When polar orthorhombic (Pca21) ZrO2 with Sc on 6.25% of the cation sites and compensating vacancies on 1.56% of the O sites ((001) film at +2% biaxial strain, one quasi-random Zr30Sc2O63 cell) is calculated with r2SCAN+rVV10 (remark: not checked against measurements), the tr(ε^S)/3 (static, relative) is 27.1, the out-of-plane static dielectric constant at fixed strain is 29.0, the ε<sub>∞</sub> (mean) is 4.99, the low-frequency dielectric constant along [100], the long axis, at constant strain is 22.2, the static dielectric constant along b at fixed strain is 30.2 and the static dielectric constant along the polar c axis at fixed strain is 29.0.
When a random distribution of interstitial hydrogen in Al<sub>2</sub>Cu in I4/mcm, No. 140 (mean over directions with stationary atoms, 6.2 defects for every 100 sites of the host lattice) is calculated with r2SCAN + Kubo-Greenwood on PBEsol geometries (remark: not checked against measurements), the electrical resistivity in the T → 0 limit is 13.0 μΩ-cm and the concentration-normalised residual resistivity of the defects is 2.1 μΩ cm per % of sites.
When Ru(C<sub>2</sub>H<sub>5</sub>)(CO)(a) → Ru(C<sub>2</sub>H<sub>5</sub>)(a) + CO(a) on the ruthenium (10-15) surface is calculated with RPBE//rev-vdW-DF2, the E<sub>TS</sub> − E<sub>IS</sub>, with the adsorbed reactant as initial state is 0.13 eV.
When aqueous-phase Si–O bond cleavage by H2O in a Si(CH<sub>3</sub>)<sub>2</sub>(OH)-OSi(OH)<sub>3</sub> cluster model of low-k organosilicate glass (in neat water with 3 additional explicit waters, associative route) is calculated with ωB97M-V/SMD//B3LYP-D4 (remark: this method missed its lab check; the change with temperature is unreliable), the Gibbs free energy of activation ΔG‡ at 80 °C for the greatest climb from the reactants or any previously reached minimum is 140.2 kJ mol⁻¹, the log10 of the pseudo-first-order Eyring rate constant per bond in s⁻¹ at 80 °C in pure water is -7.9, the Gibbs free energy of activation ΔG‡ at 160 °C for the greatest climb from the reactants or any previously reached minimum is 155.8 kJ mol⁻¹ and the log10 of the pseudo-first-order Eyring rate constant per bond in s⁻¹ at 160 °C in pure water is -5.8.
When the Si-C bond-breaking step in the aqueous etch of SiF<sub>3</sub>-CH<sub>3</sub> (cluster model of an organosilicate low-k dielectric) by water aided by ethylenediamine (3 added explicit waters, c(etchant) = 1 mol/L, along the associative path) is calculated with r2SCAN-D4/SMD//B3LYP-D4 (remark: this method missed its lab check; the change with temperature is unreliable), the log10 of the Eyring rate constant per bond (s⁻¹) at 80 °C and 1 M etchant is -5.8.
We ran PBEsol on TiSi<sub>2</sub> in Fddd, No. 70 (C54-type structure, setting with b < a < c, sheared along [010] on the (001) plane, remaining stresses relaxed to zero) (remark: past the first instability in r2SCAN) and found that its τ<sub>true</sub>(γ = 24.5%) is 21.5 GPa, its τ<sub>true</sub>(γ = 26.2%) is 21.3 GPa and its τ<sub>true</sub>(γ = 28%) is 20.2 GPa.
We ran transition-state theory on r2SCAN+rVV10 on the reaction O-H* + HfCl4 → O-HfCl3* + HCl on Cu<sub>2</sub>O(100) with 5.6 bridging OH/nm² (model of native copper oxide) (surface cell area 1.43 nm², p = 10 Pa) (remark: this method missed its lab check on sticking probabilities; with estimated vibrations) and found that its lg(r<sub>net</sub> / s⁻¹) per site, competing pathways excluded, T = 150 °C is 3.3, its lg(r<sub>net</sub> / s⁻¹) per site, competing pathways excluded, T = 250 °C is 4.1, its lg(r<sub>net</sub> / s⁻¹) per site, competing pathways excluded, T = 350 °C is 4.1 and its lg(r<sub>net</sub> / s⁻¹) per site, competing pathways excluded, T = 450 °C is 4.0.
We ran HISS on an O vacancy holding two H in amorphous In-Zn oxide (In:Zn = 1:5) (remark: a learned potential made the glass; not checked against measurements) and found that its std. dev. of ΔE<sub>r</sub> per H over sites, vacancy filled from H<sub>2</sub> gas, charge 0 when empty and 0 when filled, Fermi level at the conduction band minimum is 0.18 eV and its std. dev. of ΔE<sub>r</sub> per H over sites, vacancy filled from H<sub>2</sub> gas, charge +2 when empty and 0 when filled, Fermi level at the conduction band minimum is 0.20 eV.